{"compound": "C-type La2O3", "method": "DFT-HSE06", "calculated E_gap [eV]": 5.0, "measured": "La2O3 (C-form, Ia-3): optical gap = 5.6 eV (film, onset of strong absorption, UV absorption edge)"}
{"compound": "Cu4ScGd", "space_group": "P2_1/m, no. 11", "method": "DFT-HSE06", "remark": "doubtful: it includes the strain energy of another functional's geometry", "energy relative to the ordered Pmna structure [meV atom⁻¹]": -0.731}
{"compound": "Ni2TiZrSi2", "space_group": "P-4m2, no. 115", "method": "DFT-PBEsol", "remark": "doubtful", "average electron effective mass [m0]": 0.71}
{"compound": "CTe2", "space_group": "Pbcn, no. 60", "method": "PET-OMat-S+D3(BJ) (machine-learned potential)", "average volume per atom [Å³ per atom]": 31}